H-terminated Ge(110) except at the reaction site, reaction CH3* + H* → CH4(g) (recombinative desorption) at two top atoms that face each other across a trough (Ge-CH3 and Ge-H), periodic surface cell, 1.36 nm²; transition-state theory on HSE06-D3(BJ)//r2SCAN+rVV10 with a ωB97M-V cluster correction (remark: r2SCAN+rVV10 missed its lab check on barriers; a state with two lone dangling bonds may have a lower, spin-polarized form); log10 of the rate coefficient in s⁻¹ for crossing the barrier from the path's starting point at 300 °C: -11.2; log10 of the rate coefficient in s⁻¹ for crossing the barrier from the path's starting point at 400 °C: -7.5; log10 of the rate coefficient in s⁻¹ for crossing the barrier from the path's starting point at 500 °C: -4.8
OH(ads) on clean Cu(110), molecular adsorption, coverage 0.93 nm⁻²; r2SCAN+rVV10 (remark: this method missed its lab check); electronic adsorption energy ΔE<sub>ads</sub>, exothermic negative: -3.47 eV
alpha-quartz silica (P3<sub>2</sub>21, no. 154), defect pair of a carbon-for-silicon substitution and interstitial lithium, ground-state configuration in each charge state; r2SCAN meta-GGA (remark: the supercell may bias an open shell's anisotropy; not checked against measurements); lowest principal value of the force dipole tensor at defect charge q = 0 (positive when it dilates the crystal): -5.4 eV; P<sub>2</sub> (q = 0), elastic dipole tensor eigenvalue with P<sub>1</sub> ≤ P<sub>2</sub> ≤ P<sub>3</sub> (positive for expansion): -2.7 eV; largest principal value of the elastic dipole tensor in charge state 0 (positive for lattice expansion): 9.0 eV
the reaction (CH3)2NNH2* → N(CH3)2* + NH2* on Ru(0001) precovered with 1.9 chd per nm², 1.59 nm² cell, chd: 1,3-cyclohexadiene; harmonic transition-state theory on r2SCAN+rVV10//rev-vdW-DF2 (remark: the same calculation in rev-vdW-DF2 missed its lab check on clean surfaces' barriers; any barrier to entering the layer is left out; may be too fast, as any rise to the separated fragments isn't counted); log10 γ (reaction probability per gas-phase collision with the surface, no blocking by the layer, 300 °C): 0.0
clean m-HfO<sub>2</sub>(-111), surface Hf atom (bonded to 6 O, and to N of the adsorbate; 1.1 Å below the adsorbate-free surface's top heavy atom; one of 2 alike) beside the adsorbed product of the step Hf(NMe2)3* → Hf(NMe2)2* + NMe2* (earlier: Hf(NMe2)4 dissociates at its bond to NMe2), areal coverage of 0.76 per square nanometer; PBEsol ΔSCF on r2SCAN+rVV10 geometries (remark: its lab check passed, but had no case like this; its calibration, in a metal, may not carry over; the product may have lower forms; less sure for a transition metal in a compound); BE(Hf 4f7/2) relative to E<sub>vac</sub> of the surface prior to adsorption (single-line experimental calibration): 20.95 eV
MoO<sub>2</sub>I<sub>2</sub> on Mo(110) with 14.3 preadsorbed Zn atoms per nm², cell cross-section 1.12 nm^2; r2SCAN+rVV10//rev-vdW-DF2 (remark: the same calculation in rev-vdW-DF2 missed its lab check on clean surfaces; an adsorbed state may be short-lived; it may split as it lands); adsorbate binding energy (negative = attractive): -2.21 eV; change in E<sub>ads</sub> with respect to the pristine surface (positive = less strongly bound): 4.79 eV
a-Ga-Zn-O (cation ratio Ga:Zn = 1:2), Ga atom (bonded to 4 O; 3.77 Å from the defect) at interstitial H (charge +1; as a hydroxyl; nearest metals Zn at 2.4 Å, Zn at 2.5 Å, Zn at 2.6 Å, Zn at 3.2 Å and Zn at 3.2 Å); HSE06 on r2SCAN geometries (remark: such values missed their lab check; a learned potential made the glass); NQCC C_Q for Ga-71: -13.3 MHz
pristine (001) facet of C54-type TiSi<sub>2</sub>, C atom (bonded to 4 C) of intact adsorbed dicobalt hexacarbonyl tert-butylacetylene, areal coverage of 0.64 per square nanometer; r2SCAN ΔSCF on r2SCAN+rVV10 geometries (remark: not checked against measurements; the thin slab distorts; the surface is metastable, as it has a lower form; partly dissociated, with a bond stretched by over 18%; a charge-transfer final state, so the main line may lie higher); core-level C 1s binding-energy shift (relative to C bonded to 4 C in gaseous CCTBA, after adding the adsorbate-free surface's work function): -2.24 eV; final-state (screening) part of the C 1s shift (relative to C bonded to 4 C in gaseous CCTBA, after adding the adsorbate-free surface's work function): -1.47 eV
cubic diamond (carbon), platinum substitutional, charge +1, spin 1/2, about C3v symmetry, nucleus: C with 4 C at 1.52 to 1.54 Å, 3.65 Å from the atom with the most spin, mean of 3 alike; DD-PBE0 on HSE06 geometries; isotropic ¹³C hyperfine coupling constant: 7.03 MHz; anisotropic ¹³C HFC A<sub>aniso</sub> (A∥ = A<sub>iso</sub> + 2A_aniso): 1.20 MHz; spin-up minus spin-down electron count in the atom's Voronoi cell: 0.008 electrons
N<sub>2</sub>H<sub>4</sub>(ads) → NH<sub>2</sub>NH(ads) + H(ads) on Rh(111) at a PF<sub>3</sub> precoverage of 3.0 nm⁻², cell cross-section 1.01 nm^2; harmonic transition-state theory on r2SCAN+rVV10//rev-vdW-DF2 (remark: the same calculation in rev-vdW-DF2 missed its lab check on clean surfaces' barriers; the slab's lower magnetic state isn't used); log10 k<sub>f</sub>(200 °C) in s⁻¹: 4.4; log10 k<sub>f</sub>(300 °C) in s⁻¹: 5.9; log10 k<sub>f</sub>(400 °C) in s⁻¹: 7.0; log10(k<sub>rev</sub>/s⁻¹) at 300 °C, per site at unit coverages: 1.9
a-In-Ga-O (cation ratio In:Ga = 1:5), Ga atom (bonded to 4 O; 3.17 Å from the defect) at an O vacancy (charge 0; the missing O was bonded to 3 Ga; nearest metals Ga at 1.4 Å, Ga at 1.6 Å, Ga at 2.8 Å, Ga at 3.2 Å and Ga at 3.4 Å); r2SCAN meta-GGA (remark: not checked against measurements; a learned potential made the glass; with the core hole its sign may differ); Ga 1s BE shift (initial state only) vs. mean Ga BE of the defect-free film: -0.29 eV; Ga 1s binding energy shift in the initial-state approximation, relative to the same atom without the defect: -0.10 eV
α-alumina, gold-for-aluminum substitution, spin-1/2 center with charge +1 and roughly C1 symmetry; HSE06 hybrid DFT; integrated spin density summed over all Al sites: 0.00 electrons; integrated spin density summed over all Au sites: 0.41 electrons; integrated spin density summed over all O sites: 0.59 electrons
ferroelectric Pca2_1 Hf<sub>0.5</sub>Zr<sub>0.5</sub>O<sub>2</sub>(001) film sandwiched between O-terminated RuO<sub>2</sub>(100) electrodes under short-circuit conditions, 8 cation planes thick, ordered alloy, rutile RuO2 strained to fit the film, abrupt single-domain model, polarization counted from cubic fluorite, with 1 O removed for each outermost cation at its top interface; RPBE on r2SCAN+rVV10 geometries (remark: not checked against measurements; an electrode reconstructed; an energy is sensitive to spin); energy asymmetry between the polar states, E(P<sub>up</sub>) − E(P<sub>down</sub>): 0.34 J/m2
zinc-blende SiGe, defect pair of a boron-for-germanium substitution and a germanium vacancy, ordered alloy, total magnetic moment 1 μB for q = 0 and 0 μB for q = -1; HSE06 hybrid DFT (remark: the same atoms are lower as another defect; the spin is unsure; a lower electronic state was found; such energies were too low in their lab check); vertical luminescence energy for conduction-band electron capture, initial defect charge 0: 0.43 eV; vertical photoionisation energy for hole release from charge state 0: 0.66 eV
pre-reaction complex of the gas-phase ligand exchange TaI<sub>5</sub> + SiH(CH<sub>3</sub>)<sub>3</sub> → TaHI<sub>4</sub> + SiI(CH<sub>3</sub>)<sub>3</sub>, in the singlet electronic state; ωB97M-V//ωB97X-D3(BJ) (remark: not checked against measurements); enthalpy minus the summed enthalpies of the isolated reactants, all at 298 K: -53.2 kJ mol⁻¹
Co(0001) (clean), band of the symmetric C-H stretch of CH3 bonded to C (one mode per cell) at the reacting site after the step EtSH → SEt* + H* (EtSH dissociates at a bond to H), supercell cross-section 0.8 nm²; DFT (PBEsol) (remark: not checked against measurements; the product may have lower forms); out-of-plane IR intensity per cell: 4.2 km/mol